crystal	case	method	remark	log10 of the upper-bound rate coefficient in s⁻¹ (300 °C, 100 Pa N₂ buffer gas)
gas-phase reaction SiCl2 → SiCl + Cl	-	a collision-limit estimate on PBE0-D3(BJ) with Lindemann falloff	not checked against measurements	-29.0
gas-phase reaction WOBr2 → WBr2 + O	-	a collision-limit estimate on PBE0-D3(BJ) with Lindemann falloff	not checked against measurements; a ground state's spin is unsure	-50.1
gas-phase reaction Al(Me-amd)(C2H5)2 → Al(Me-amd)(C2H5)(CH2) + CH3	Me-amd: N,N'-dimethylacetamidinate	a collision-limit estimate on PBE0-D3(BJ) with Lindemann falloff	not checked against measurements	-11.8
gas-phase reaction Al(CH2CHCH2)Cl2 → AlHCl2 + CH2CCH2	-	transition-state theory on PBE0-D3(BJ) with Lindemann falloff	the same calculation in ωB97M-V missed its lab check on main-group rates; a bond opens before this saddle, over an unknown barrier	-4.4
gas-phase reaction Ni(CH2CHCH2)2 → Ni + CH2CHCH2CH2CHCH2	-	transition-state theory on ωB97M-V//PBE0-D3(BJ) with Lindemann falloff	this method missed its lab check on main-group rates; the saddle lies below the separated products; unsure, as CCSD(T) disagrees; a ground state's spin is unsure; the products need a change of spin	-4.4
gas-phase reaction cyclo[C(CH(CH3)2)CH2CH2CH(CH3)CH2CH] → cyclo[C(CHCH3)CH2CH2CH(CH3)CH2CH] + CH3	-	a collision-limit estimate on r2SCAN-D4//PBE0-D3(BJ) with Lindemann falloff	not checked against measurements	-4.9
the gas-phase reaction AlBr2Cl → AlBr2 + Cl	-	a collision-limit estimate on PBE0-D3(BJ) with Lindemann falloff	not checked against measurements	-28.0
the gas-phase reaction ZrI3 → ZrI2 + I	-	a collision-limit estimate on ωB97M-V//PBE0-D3(BJ) with Lindemann falloff	not checked against measurements; a ground state's spin is unsure	-17.7
gas-phase reaction Zr(N(CH3)2)4 → Zr(CH3NCH2)(N(CH3)2)2 + HN(CH3)2	-	transition-state theory on ωB97M-V//PBE0-D3(BJ) with Lindemann falloff	this method missed its lab check on main-group rates; the saddle lies below the separated products	-2.4
the gas-phase reaction WOBr3 → WOBr2 + Br	-	a collision-limit estimate on r2SCAN-D4//PBE0-D3(BJ) with Lindemann falloff	not checked against measurements; a ground state's spin is unsure	-13.1
the gas-phase reaction Al(N(CH3)2)2(EtCp) → Al(cyclo[C(CHCH3)CHCHCHCH])(N(CH3)2) + HN(CH3)2	-	transition-state theory on PBE0-D3(BJ) with Lindemann falloff	the same calculation in ωB97M-V missed its lab check on main-group rates; the saddle lies below the separated products	-1.3
the gas-phase reaction WOF2 → WOF + F	-	a collision-limit estimate on ωB97M(2)//PBE0-D3(BJ) with Lindemann falloff	not checked against measurements; the products need a change of spin	-39.4
gas-phase reaction Co(CO)3(NO) → Co(CO)2(NO) + CO	-	a collision-limit estimate on ωB97M-V//PBE0-D3(BJ) with Lindemann falloff	not checked against measurements; spin-contaminated	4.5
gas-phase reaction Sc(N(CH3)2)3 → Sc(N(CH3)2)2 + N(CH3)2	-	a collision-limit estimate on ωB97M(2)//PBE0-D3(BJ) with Lindemann falloff	not checked against measurements	-12.9
gas-phase reaction CH3NH2 → CH3 + NH2	-	a collision-limit estimate on ωB97M(2)//PBE0-D3(BJ) with Lindemann falloff	not checked against measurements	-16.8
the gas-phase reaction Al(CH3CH(CH2)CH3)2Br → Al(CH3CH(CH2)CH3)Br + CH3CH(CH2)CH3	-	a collision-limit estimate on r2SCAN-D4//PBE0-D3(BJ) with Lindemann falloff	not checked against measurements	-6.3
the gas-phase reaction SiBr(CH3)3 → Si(CH3)3 + Br	-	a collision-limit estimate on ωB97M(2)//PBE0-D3(BJ) with Lindemann falloff	not checked against measurements	-21.8
gas-phase reaction CH3CHO → CH3CO + H	-	a collision-limit estimate on ωB97M(2)//PBE0-D3(BJ) with Lindemann falloff	not checked against measurements	-17.6
gas-phase reaction Si(CH3)3(N(C(CH3)(NCH3))(CH3)) → Si(CH3)3(NC(CH3)(NCH3)) + CH3	-	a collision-limit estimate on ωB97M-V//PBE0-D3(BJ) with Lindemann falloff	not checked against measurements; a species has a lower, rearranged form	-11.1
gas-phase reaction CH3NC(CH3)NCO → CH3C(N)NCO + CH3	-	a collision-limit estimate on PBE0-D3(BJ) with Lindemann falloff	not checked against measurements	-11.2
gas-phase reaction Ru(chd)(CO)3 → Ru(CO)3 + chd	chd: 1,3-cyclohexadiene	a collision-limit estimate on PBE0-D3(BJ) with Lindemann falloff	not checked against measurements	-3.8
gas-phase reaction CH3C(O)CHCO → OCCHCO + CH3	-	a collision-limit estimate on r2SCAN-D4//PBE0-D3(BJ) with Lindemann falloff	not checked against measurements	-10.1
the gas-phase reaction BF3 → BF2 + F	-	a collision-limit estimate on CCSD(T)//PBE0-D3(BJ) with Lindemann falloff	not checked against measurements	-50.8
gas-phase reaction CHCCHCCCHCHO → CHCCHCCCHCO + H	-	a collision-limit estimate on ωB97M(2)//PBE0-D3(BJ) with Lindemann falloff	not checked against measurements	-10.6
gas-phase reaction MoO2Cl2 → MoO2Cl + Cl	-	a collision-limit estimate on ωB97M(2)//PBE0-D3(BJ) with Lindemann falloff	not checked against measurements	-21.4
gas-phase reaction SiH3OC(CF3)(CHC(CF3)(O)) → SiH2OC(CF3)(CHC(CF3)(O)) + H	-	a collision-limit estimate on PBE0-D3(BJ) with Lindemann falloff	not checked against measurements	1.8
gas-phase reaction SiBr3N(CH3)2 → SiBr2N(CH3)2 + Br	-	a collision-limit estimate on CCSD(T)//PBE0-D3(BJ) with Lindemann falloff	not checked against measurements	-17.2
gas-phase reaction AlH2(dmap) → AlH2 + dmap	dmap: 1-dimethylamino-2-propoxide	a collision-limit estimate on ωB97M-V//PBE0-D3(BJ) with Lindemann falloff	not checked against measurements	-33.2
gas-phase reaction cyclo[CH(CH2CH3)CH2CH2CH2CH2] → cyclo[CH2CH2CH2CH2CH] + C2H5	-	a collision-limit estimate on ωB97M-V//PBE0-D3(BJ) with Lindemann falloff	not checked against measurements	-11.9
gas-phase reaction MeCpH → MeCp + H	MeCpH: 1-methylcyclopentadiene	a collision-limit estimate on ωB97M-V//PBE0-D3(BJ) with Lindemann falloff	not checked against measurements	-13.4
gas-phase reaction cyclo[C(C(CH2)(CH3))CHCHC(CH3)CHCH] → cyclo[C(C(CH2)(CH3))CHCHC(CH2)CHCH] + H	-	a collision-limit estimate on CCSD(T)//PBE0-D3(BJ) with Lindemann falloff	not checked against measurements	-17.7
gas-phase reaction SiH3N(C(CH3)(NCH(CH3)2))(CH(CH3)2) → SiH3N(C(CH3)(NCHCH3))(CH(CH3)2) + CH3	-	a collision-limit estimate on PBE0-D3(BJ) with Lindemann falloff	not checked against measurements	-7.9